{"compound": "Ba₂Sr₂Ca₁₅", "space_group": "R3̄m", "method": "r2SCAN", "dNN(Ca–Ca) [Å]": 3.73, "dNN(Sr–Sr) [Å]": 3.85, "shortest Ba–Sr bond length [Å]": 4.55}